Computed values

Within DFT-HSE06, monoclinic germanium dioxide (P2$_{1}$/c) (at the lattice parameters of TiO$_{2}$) is found to have a mean distance to the closest neighbouring atom of 1.791 angstrom and a mean distance d$_{avg}$ of the 7 nearest atoms from the Ge site of 2.047 angstrom.

monoclinic Ag$_{2}$SnSbSe$_{4}$ (P2/m) (at the lattice parameters of Ag$_{2}$SnSbTe$_{4}$) was studied in DFT-r2SCAN, where its mean distance to the closest neighbouring atom equals 3.018 angstrom and its mean distance d$_{avg}$ of the 6 nearest atoms from the Se site equals 3.037 angstrom.

monoclinic Ga$_{4}$SbAs$_{3}$ (Cm) (uniaxially strained by +3% along [001], zero transverse strain) was studied in DFT-r2SCAN, where its mean distance to the closest neighbouring atom equals 2.501 angstrom, its shortest bond length from Ga to its first coordination sphere equals 2.476 angstrom and its maximum distance from Ga to its first-shell neighbors equals 2.638 angstrom.

Hg8SeTe7 (Fmm2) (on the lattice of Cd8SeTe7) was studied in DFT-r2SCAN, where its mean distance to the closest neighbouring atom equals 2.788 angstrom and its mean distance d$_{avg}$ of the 4 nearest atoms from the Hg site equals 2.817 angstrom.

Within DFT-PBEsol, hexagonal CsScTe$_{2}$ (P6$_{3}$/mmc) (at the lattice parameters of RbScTe$_{2}$) is found to have a mean distance to the closest neighbouring atom of 3.083 angstrom and a mean distance d$_{avg}$ of the 6 nearest atoms from the Cs site of 3.596 angstrom.

Within DFT-PBEsol, tetragonal Pt$_{4}$Mn$_{3}$Fe (I4/mmm) (at the lattice parameters of Ni$_{4}$Mn$_{3}$Fe) is found to have a mean distance to the closest neighbouring atom of 2.487 angstrom and a mean distance d$_{avg}$ of the 12 nearest atoms from the Pt site of 2.545 angstrom.

rhombohedral Cs$_{3}$In$_{3}$As$_{2}$ (R-3m) (at the lattice parameters of Cs$_{3}$Li$_{3}$As$_{2}$) was studied in DFT-r2SCAN, where its mean distance to the closest neighbouring atom equals 3.112 angstrom and its mean distance d$_{avg}$ of the 2 nearest atoms from the In site equals 2.862 angstrom.

Within DFT-r2SCAN, monoclinic Si$_{2}$C$_{3}$ (C2/m) (uniaxially strained by +2% along [100], zero transverse strain) is found to have a mean distance to the closest neighbouring atom of 1.731 angstrom, a shortest bond length from C to its first coordination sphere of 1.605 angstrom and a maximum distance from C to its first-shell neighbors of 1.950 angstrom.

orthorhombic URe$_{2}$ ((001) in-plane biaxial strain of +3%, no out-of-plane cell relaxation) was studied in DFT-r2SCAN, where its mean distance to the closest neighbouring atom equals 2.636 angstrom, its shortest bond length from U to its first coordination sphere equals 2.654 angstrom and its maximum distance from U to its first-shell neighbors equals 2.654 angstrom.

Within DFT-PBEsol, monoclinic AuAg$_{2}$Se$_{2}$ (C2/m) (at the lattice parameters of AuAg$_{2}$S$_{2}$) is found to have a mean distance to the closest neighbouring atom of 2.535 angstrom and a mean distance d$_{avg}$ of the 4 nearest atoms from the Se site of 2.569 angstrom.

Within DFT-r2SCAN, D024 TiPt3 (P63/mmc) (+2% biaxial strain in the (0001) plane, other dimensions held) is found to have a mean distance to the closest neighbouring atom of 2.791 angstrom, a shortest bond length from Pt to its first coordination sphere of 2.791 angstrom and a maximum distance from Pt to its first-shell neighbors of 2.834 angstrom.

Within DFT-r2SCAN, 2H-gallium antimonide (at the lattice parameters of AlSb) is found to have a mean distance to the closest neighbouring atom of 2.674 angstrom and a mean distance d$_{avg}$ of the 4 nearest atoms from the Ga site of 2.678 angstrom.

Within DFT-PBEsol, hexagonal ScNi$_{5}$ (P6/mmm) (sheared by +6.75% between the [1-100] and [11-20] axes) is found to have a mean distance to the closest neighbouring atom of 2.367 angstrom, a shortest bond length from Ni to its first coordination sphere of 2.270 angstrom and a maximum distance from Ni to its first-shell neighbors of 2.407 angstrom.

tetragonal SrAgAsS$_{4}$ (I-4) (at the lattice parameters of BaAgAsS$_{4}$) was studied in DFT-HSE06, where its mean distance to the closest neighbouring atom equals 2.355 angstrom and its mean distance d$_{avg}$ of the 4 nearest atoms from the Sr site equals 3.005 angstrom.

BaCuSeF (P4/nmm) (on the lattice of SrCuSeF) was studied in DFT-HSE06, where its mean distance to the closest neighbouring atom equals 2.518 angstrom and its mean distance d$_{avg}$ of the 4 nearest atoms from the Ba site equals 2.558 angstrom.

orthorhombic CaLaPt$_{2}$Si$_{4}$ (Amm2) (at the lattice parameters of CaLaNi$_{2}$Si$_{4}$) was studied in DFT-r2SCAN, where its mean distance to the closest neighbouring atom equals 2.534 angstrom and its mean distance d$_{avg}$ of the 5 nearest atoms from the Pt site equals 2.378 angstrom.

trigonal PbBiPO$_{6}$ (P312) (at the lattice parameters of BaBiPO$_{6}$) was studied in DFT-r2SCAN, where its mean distance to the closest neighbouring atom equals 1.887 angstrom and its mean distance d$_{avg}$ of the 6 nearest atoms from the Pb site equals 2.675 angstrom.

orthorhombic chromium diarsenide (Pnnm) (up-down-up-down spin configuration) was studied in DFT-PBEsol, where its mean distance to the closest neighbouring atom equals 2.444 angstrom.

hexagonal Ba$_{4}$Co$_{2}$AuZn (P-6m2) (at the lattice parameters of Ba$_{4}$Rh$_{2}$AuZn) was studied in DFT-r2SCAN, where its mean distance to the closest neighbouring atom equals 3.014 angstrom and its mean distance d$_{avg}$ of the 3 nearest atoms from the Co site equals 2.624 angstrom.

trigonal Hf$_{4}$Se$_{7}$Te (P3m1) ((0001) in-plane biaxial strain of -4.5%, no out-of-plane cell relaxation) was studied in r2SCAN+D3(BJ), where its mean distance to the closest neighbouring atom equals 2.648 angstrom, its shortest bond length from Se to its first coordination sphere equals 2.610 angstrom and its maximum distance from Se to its first-shell neighbors equals 2.637 angstrom.

Within DFT-PBEsol, zinc-blende ZnO (sheared by +2.25% between the [110] and [001] axes) is found to have a mean distance to the closest neighbouring atom of 1.970 angstrom, a shortest bond length from O to its first coordination sphere of 1.970 angstrom and a maximum distance from O to its first-shell neighbors of 1.972 angstrom.

rhombohedral Ga$_{2}$Se$_{2}$Te (R3m) (at the lattice parameters of Sb$_{2}$Se$_{2}$Te) was studied in r2SCAN+rVV10, where its mean distance to the closest neighbouring atom equals 2.722 angstrom and its mean distance d$_{avg}$ of the 6 nearest atoms from the Ga site equals 2.810 angstrom.

ScMoN2 (Pmm2) (on the lattice of VMoN2) was studied in DFT-r2SCAN, where its mean distance to the closest neighbouring atom equals 2.086 angstrom and its mean distance d$_{avg}$ of the 6 nearest atoms from the Sc site equals 2.148 angstrom.

Within DFT-r2SCAN, cubic LaAlO3 (Pm-3m) (+2% biaxial strain in the (001) plane, other dimensions held) is found to have a mean distance to the closest neighbouring atom of 2.069 angstrom, a shortest bond length from O to its first coordination sphere of 1.892 angstrom and a maximum distance from O to its first-shell neighbors of 1.930 angstrom.